First-principles data

When SrZnS2O8 in P-3m1 is calculated with DFT-HSE06, the density ρ is 3.557 g/cm3, the mean distance to the closest neighbouring atom is 1.621 Å, the unit-cell edge length a is 5.127 Å, the c-axis lattice parameter is 7.077 Å and the avg. NN distance at the Zn site (6 neighbors) is 2.079 Å.